formula; space group; case; method; remark; result
tetragonal O8 Si2 Sr2 Zr1; P4bm, tetragonal; -; SevenNet-l3i5 (machine-learned potential); without LO-TO splitting; top zone-centre optical mode 1011 1/cm
InAlN2; Pmn21; -3% biaxial strain in the (001) plane; PET-MAD-S 1.6 (machine-learned potential); -; "strain-induced change in total energy 27.93 meV per atom; average in-plane stress (σxx + σyy)/2 (tensile > 0) -12.12 GPa"